DFT results

Formula; Case; Functional; min. S-W interatomic distance, d_min [angstrom]; net atomic charge of the S solute from Bader analysis [e]; Segregation-induced normal expansion of the grain boundary, relative to the undecorated boundary [angstrom]
S solute at the Σ9 (114)[11̄0] STGB in bcc W; interstitial segregant, 1.17 atoms/nm² of boundary; r2SCAN meta-GGA; 2.34; -1.21; 0.10